Computed values

AlCuBe2S4 (I-42m) | evGW0@PBEsol | computed smallest direct gap: 3.585 eV
In2GaAlP4 (Pm), -3% uniaxial strain along [010], other dimensions held | DD-PBE0 | computed smallest direct gap: 1.671 eV
Ba3CaSe4 (Cmmm) | DD-RSH-CAM+SOC | computed smallest direct gap: 3.208 eV
Pb4SeS2Te (Pmmm) | DD-r²SCANH | computed smallest direct gap: 0.559 eV